First-principles data

Ga4MgSr [P-6m2, No. 187] by DFT-PBEsol → theoretical band gap 0.00 eV
Al2In2P3Sb [R3m, No. 160] by r2SCAN+rVV10 → theoretical band gap 0.82 eV
GaTaZr [P4/nmm, No. 129] by HSE12s → theoretical band gap 0.00 eV
Pd4TaMg3 [P4/mmm, No. 123], on the lattice of Mg3HfPd4 by DFT-r2SCAN → theoretical band gap 0.00 eV